IrCrTa₂ in P4/mmm / LDA / density of states within about 0.2 eV of the Fermi energy: 0.651 states/eV per atom / average band velocity magnitude at EF: 4.017 10⁵ m/s
Ga₃B₂NSb₄ in R3m / PBEsol / density of states within about 0.2 eV of the Fermi energy: 0.221 states/eV per atom
PtIn2 in Fm-3m, +2.4% biaxial strain in the (111) plane / r²SCAN-L / density of states within about 0.2 eV of the Fermi energy: 0.399 states/eV per atom / average band velocity magnitude at EF: 10.86 10⁵ m/s / average in-plane normal stress (+ tensile, − compressive): 2.643 GPa
Bi₂N in I4₁/amd / r2SCAN / density of states within about 0.2 eV of the Fermi energy: 0.344 states/eV per atom
Pt₃Au in Pmmm / HSE12s / density of states within about 0.2 eV of the Fermi energy: 0.900 states/eV per atom / average band velocity magnitude at EF: 4.208 10⁵ m/s
PtNb₂ in I4/mcm, (001) biaxial strain, ε = +0.8% / PBEsol / density of states within about 0.2 eV of the Fermi energy: 0.948 states/eV per atom / energy relative to the unstrained structure: 3.008 meV atom⁻¹ / average in-plane normal stress (+ tensile, − compressive): 3.501 GPa
In₂AuAg in P3̄m1, with the lattice vectors of PdAuIn₂ / vdW-DF-cx / density of states within about 0.2 eV of the Fermi energy: 0.396 states/eV per atom / average band velocity magnitude at EF: 10.69 10⁵ m/s
RhRuZrSc in F4̄3m / HSE06 / density of states within about 0.2 eV of the Fermi energy: 0.224 states/eV per atom / average band velocity magnitude at EF: 5.287 10⁵ m/s / VRH shear modulus G: 85.04 GPa / E_VRH: 219.8 GPa / c11: 316.6 GPa / c12: 106.2 GPa
Cu₂AgAl in P4mm / HSE06 / density of states within about 0.2 eV of the Fermi energy: 0.218 states/eV per atom / average band velocity magnitude at EF: 12.35 10⁵ m/s
Al₂GaInN₃P in Pm / OFR2 / density of states within about 0.2 eV of the Fermi energy: 0.052 states/eV per atom
Co₂ZrP₂ in P3̄m1, at 3 GPa / LDA / density of states within about 0.2 eV of the Fermi energy: 0.801 states/eV per atom
SnPd₂Ti in I4/mmm / PBEsol / density of states within about 0.2 eV of the Fermi energy: 0.523 states/eV per atom / average band velocity magnitude at EF: 2.847 10⁵ m/s / VRH shear modulus G: 26.56 GPa / E_VRH: 75.65 GPa / c11: 226.2 GPa / c12: 105.6 GPa
BaMgTl3 in I-4m2 / rSCAN / density of states within about 0.2 eV of the Fermi energy: 0.362 states/eV per atom
NiTiSi in P4/nmm, with the lattice vectors of ZrNiSi / r2SCAN / density of states within about 0.2 eV of the Fermi energy: 0.575 states/eV per atom / intraband plasma frequency ωp (isotropic average): 2.270 eV / ab-plane unscreened plasma frequency: 2.536 eV / ωp ∥ c: 1.610 eV / product of resistivity and electron mean free path, averaged over directions: 19.89 10⁻¹⁶ Ω m² / ρλ perpendicular to the c-axis: 15.91 10⁻¹⁶ Ω m²
PbSc in Cmcm / HSE06 / density of states within about 0.2 eV of the Fermi energy: 0.439 states/eV per atom / average band velocity magnitude at EF: 5.484 10⁵ m/s
MoNbCN in R3m, at 5 GPa / rMS-RPBEl / density of states within about 0.2 eV of the Fermi energy: 0.367 states/eV per atom / average band velocity magnitude at EF: 5.502 10⁵ m/s
Sc₂LaNC₂ in P3̄m1 / PBEsol+SOC / density of states within about 0.2 eV of the Fermi energy: 0.943 states/eV per atom
Ti₄Si₃Pt in Cmmm, with the lattice vectors of Ti₄Si₃Ge / r2SCAN / density of states within about 0.2 eV of the Fermi energy: 0.894 states/eV per atom
In₂Zn₂NiPdTi₂ in P4̄m2 / PBEsol / density of states within about 0.2 eV of the Fermi energy: 0.524 states/eV per atom
WMn2 in Fd-3m / MGGAC / density of states within about 0.2 eV of the Fermi energy: 1.103 states/eV per atom
Ru₃Nb₂Sc in P4/mmm / rev-vdW-DF2 (remark: doubtful) / density of states within about 0.2 eV of the Fermi energy: 0.744 states/eV per atom
Mn2CoZn in P4mm, -0.75% biaxial strain in the (100) plane / r2SCAN / density of states within about 0.2 eV of the Fermi energy: 0.761 states/eV per atom / average band velocity magnitude at EF: 2.637 10⁵ m/s / spin polarisation near the Fermi level: -50.49 % / largest single-site spin moment (m_max): 3.940 μB / energy relative to the unstrained structure: 0.631 meV atom⁻¹ / average in-plane normal stress (+ tensile, − compressive): -0.935 GPa
AlGaCu in P4/nmm / LDA / density of states within about 0.2 eV of the Fermi energy: 0.290 states/eV per atom
InCrHf₂ in P4/mmm, uniaxial strain ∥ [100]: +2.4%, transverse dimensions constant / r²SCAN+rVV10 / density of states within about 0.2 eV of the Fermi energy: 0.612 states/eV per atom / average band velocity magnitude at EF: 3.368 10⁵ m/s / energy relative to the unstrained structure: 7.201 meV atom⁻¹ / uniaxial stress σ (positive in tension): 4.928 GPa